When UAl$_{3}$ (No. 221) is calculated with LDA (VWN) (remark: not the ground state), the electronic density of states near the Fermi level (within about 0.2 eV) is 1.551 states/eV per atom, the spin polarization near the Fermi level is 39.56 % and the largest local spin magnetic moment μ$_{spin}$ is 1.669 Bohr magnetons. We ran HSE06 hybrid DFT on the (110) surface of YAuCuIn (F-43m) (7.1 Å film) and found that its electronic density of states near the Fermi level (within about 0.2 eV) is 0.473 states/eV per atom. We ran r2SCAN meta-GGA on the (110) surface of Pd8SnSb2 (C2/m) (7.8 Å film) and found that its electronic density of states near the Fermi level (within about 0.2 eV) is 0.522 states/eV per atom. When V$_{2}$Ru$_{3}$Ge$_{2}$(11$\bar{2}$0) (No. 160) (4.1 Å slab) is calculated with HSE06 hybrid DFT, the electronic density of states near the Fermi level (within about 0.2 eV) is 0.247 states/eV per atom. When the (100) surface of CaMnRuSi2 (I-4m2) (4.0 Å film) is calculated with HISS, the electronic density of states near the Fermi level (within about 0.2 eV) is 0.386 states/eV per atom, the spin polarization near the Fermi level is 26.35 % and the largest local spin magnetic moment μ$_{spin}$ is 4.304 Bohr magnetons. When RhPt$_{2}$Zn(100) (No. 139) (3.8 Å slab) is calculated with r2SCAN meta-GGA, the electronic density of states near the Fermi level (within about 0.2 eV) is 0.987 states/eV per atom, the spin polarization near the Fermi level is -24.23 % and the largest local spin magnetic moment μ$_{spin}$ is 0.475 Bohr magnetons. We ran r²SCAN+D3(BJ) on La$_{4}$Ir$_{2}$Rh (No. 12) and found that its electronic density of states near the Fermi level (within about 0.2 eV) is 0.579 states/eV per atom. We ran DFT (PBEsol) on a film, in (110) orientation, of Ta$_{4}$Rh (slab thickness ca. 10 Å, Miller indices {310} referred to the underlying cubic lattice) and found that its electronic density of states near the Fermi level (within about 0.2 eV) is 1.284 states/eV per atom. We ran r2SCAN meta-GGA on a film, in (101) orientation, of TiAg (thickness ~14 Å, Cu replacing the outermost Ag atoms) and found that its electronic density of states near the Fermi level (within about 0.2 eV) is 0.654 states/eV per atom. We ran HSE06 hybrid DFT on Fe$_{4}$Pt$_{3}$Ni (No. 123) and found that its electronic density of states near the Fermi level (within about 0.2 eV) is 0.453 states/eV per atom, its spin polarization near the Fermi level is -53.83 % and its largest local spin magnetic moment μ$_{spin}$ is 3.417 Bohr magnetons. When the (110) surface of CuSn2 (Fm-3m) (11.3 Å film) is calculated with HSE06 hybrid DFT (remark: doubtful), the electronic density of states near the Fermi level (within about 0.2 eV) is 0.425 states/eV per atom. When AgSn$_{2}$Bi(001) (No. 63) (12.8 Å slab) is calculated with DFT-LDA (remark: doubtful), the electronic density of states near the Fermi level (within about 0.2 eV) is 0.558 states/eV per atom. We ran rev-vdW-DF2 on ordered TiTa$_{0.5}$Nb$_{0.5}$N$_{2}$(100) (No. 139) (10.8 Å slab) and found that its electronic density of states near the Fermi level (within about 0.2 eV) is 0.451 states/eV per atom. We ran DFT (PBEsol) on a film, in (0001) orientation, of HfPd$_{3}$ (thickness ~12 Å, Ag replacing the outermost Pd atoms) and found that its electronic density of states near the Fermi level (within about 0.2 eV) is 0.392 states/eV per atom. When TaWC$_{2}$(11$\bar{2}$0) (No. 187) (4.4 Å slab) is calculated with HSEsol, the electronic density of states near the Fermi level (within about 0.2 eV) is 0.294 states/eV per atom. We ran DFT (PBEsol) on the (100) surface of Y2Ag2Sn (P4/mbm) (7.6 Å film) (remark: doubtful) and found that its electronic density of states near the Fermi level (within about 0.2 eV) is 0.825 states/eV per atom.